Si diffusion along the coincidence interface between Rh (111) and the (0001) face of β-Si3N4, 25:3 lattice match, 30° rotation, strains of 2% and 2% in Si3N4 | PBEsol (remark: the same calculation in r2SCAN missed its lab check; an idealized interface) | diffusion barrier of the Si_RhV_Rh pair along [-101]: 2.34 eV | diffusion barrier of the Si_RhV_Rh pair along [1-21]: 2.34 eV | silicon interstitial or interstitialcy migration barrier in the [-101] direction: 2.19 eV | silicon interstitial or interstitialcy migration barrier in the [1-21] direction: 2.19 eV
Si diffusion along the coincidence interface of Rh(111) with bcc Ta(110), domain matching at 6:5 surface unit cells, 19.5° twist, Ta carrying strains of -0.4% and -2.4% | PBEsol (remark: the same calculation in r2SCAN missed its lab check; an idealized interface; metastable, as the host can rebuild around the defect; may depend on the cell's width) | diffusion barrier of the Si_RhV_Rh pair along [-101]: 1.08 eV | diffusion barrier of the Si_RhV_Rh pair along [1-21]: 1.08 eV